Simulation summary

Crystal; System; Theory; Remark; Result
the gas-phase ligand exchange RuCl4 + Si2H6 → RuHCl3 + SiH3SiH2Cl; -; r2SCAN-D4//ωB97X-D3(BJ); "not checked against measurements; a ground state's spin is unsure"; ΔH_rxn at 298 K -55.4 kJ/mol
protolytic elimination of HCl from GeCl(NH2)3 + NH3 to form Ge(NH2)4 in the gas phase; -; PW6B95-D3(BJ)//ωB97X-D3(BJ); -; ΔH_rxn at 298 K 66.9 kJ/mol
non-crystalline Si3N4 with surface concentrations [NH2] = 4.3 nm⁻² and [NH] = 4.3 nm⁻²; etch step (*N)3Si(NH2) + HCl(g) → (*N)3SiCl + NH3(g) (HCl replacing NH2), Si site with initial Si-N bond lengths of 1.72, 1.75, 1.77 and 1.77 Å, cleavage of the 1.72 Å bond, 1.16 nm² surface cell; HSE06-D3(BJ)//r2SCAN+rVV10; "r2SCAN+rVV10 missed its lab check on barriers; a higher saddle may lie on the way; its edge-sharing tetrahedra may be unusually reactive; one patch of a glass that a learned potential made; one site of one small amorphous model; the saddle covers only a later part of the step; the saddle covers only part of the step; the surface is metastable, as it has a lower form"; reverse activation barrier with respect to the adsorbed final state 1.54 eV
rhombohedral InSe; Co_i; r2SCAN+rVV10; -; "Bader charge on Co for defect charge state q = +2 0.76 e; Bader charge on Co for defect charge state q = +1 0.62 e; Bader charge on Co for defect charge state q = 0 -0.20 e"
bare tetragonal SrTiO3(001), TiO2-ended; ordered monolayer of the thiol C10H5F17S (R-SH → RS* + H*, R = 1H,1H,2H,2H-perfluorodecyl, H* on a surface anion), 3.3 molecules/nm², 1 per cell; optB88-vdW on rev-vdW-DF2 geometries; not checked against measurements; reaction energy per molecule relative to the uncoated surface and gas-phase molecules (negative = favorable) -2.25 eV
4H-SiC (P63mc) with Zn on 6.25% of the Si sites (3.0×10²¹ cm⁻³); periodic array of neutral dopants, site beside 4 C (hexagonal), at the undoped r2SCAN lattice, site symmetry 3m, no spin-orbit coupling; HSE06 on r2SCAN geometries; "not checked against measurements; another form is close in energy, and other methods may prefer it; its carriers are neither clearly free nor bound; the valence band edge is ill-defined"; "calculated centre of gravity of the majority-spin impurity band in the band gap above the top of the valence band 0.63 eV; calculated lower edge of the majority-spin in-gap impurity band relative to the VBM -0.03 eV; calculated upper edge of the majority-spin impurity band in the gap, measured from the valence band maximum 1.07 eV; occupancy of the majority-spin in-gap impurity band 22 %; dopant (Zn) contribution to the spin-majority defect band in the gap 18 %; weight on the first coordination shell of Zn of the majority-spin impurity band (IB) within the bandgap 59 %"
2-atom antimony cluster on the bare (110) surface of rutile TiO2; unreacted with the surface; HSE06+D3(BJ)//r2SCAN+rVV10; "the same calculation in r2SCAN+rVV10 missed its lab check; depends on the slab's thickness"; energy difference between heaped or upright and flat-lying structures (former minus latter) 0.78 eV
aqueous SiF3-OSn(OH)3; before any attack on the bond shown by the dash; ωB97M-V/SMD//B3LYP-D4; -; "bond order (Wiberg) of the Si–O linkage to the departing fragment 0.87; IAO partial charge of the central Si 2.13 e; q_IAO(leaving O) -1.03 e; highest occupied molecular orbital (HOMO) energy -11.741 eV; lowest unoccupied MO energy (orbital may be spatially diffuse) -0.347 eV"
elementary step chd* → cyclo[CH2CHCHCHCHCH]* + H* on Mo(110) with coadsorbed (CH3)3CN at 2.9 per nm²; 1.75 nm² cell, chd: 1,3-cyclohexadiene; rev-vdW-DF2; "this method missed its lab check on clean surfaces' barriers; the clean surface's cell may differ in width"; transition-state energy relative to that on the clean surface, both referenced to the gas phase 1.34 eV
a-InGaZnO4 model prepared by cooling at 270 K/ps; O atom (neighbours Ga at 1.83 Å (which has 4 O), Zn at 1.98 Å (4 O), In at 2.08 Å (5 O)), defect-free, quenched sample 8, rearranged to a lower-energy structure, broadened by 1 eV, energy axis aligned to the experimental ZnO peak; r2SCAN with a full core hole; "not checked against measurements; a learned potential made the glass"; "O K-edge XANES peak height (absolute cross section, peak 1 of 3) 1.27 Mb; O K-edge XAS peak cross-section (peak 2 of 3) 0.65 Mb; O K-edge absorption cross section at the 3rd of 3 peaks 0.56 Mb"
AlN; Ti_Al, q = +1; PBEsol (partly with r2SCAN force constants) + T-matrix; "not checked against measurements; the defect's scattering is probably a little low; a charged defect's resonance can depend on the cell's size"; frequency of the lowest phonon-scattering resonance, sharp or broad, determined from scattering phase shifts 6.2 THz
the reaction NbCl5* → NbCl4* + Cl* on Si-terminated NbSi2(10-12) precovered with 5.2 I per nm²; 1.53 nm² cell; harmonic transition-state theory on RPBE//rev-vdW-DF2; "only an estimate, as no saddle converged; may be too fast, as any rise to the separated fragments isn't counted; the reactant is unbound in this method, so this means little"; "lg(k_fwd/s⁻¹) at 200 °C 7.8; lg(k_fwd/s⁻¹) at 300 °C 8.4; lg(k_fwd/s⁻¹) at 400 °C 8.9"